| Compound | System | Method | Remark | WF [eV] | Change in work function from the unmodified surface [eV] |
|---|---|---|---|---|---|
| TiN(111), with a full layer of O in the places of the next N, after adsorbing 3.2 Cl per nm² | 0.93 nm² cell | RPBE//r2SCAN+rVV10 | a rebuilt layer, which a real surface needn't reach | 5.67 | 0.30 |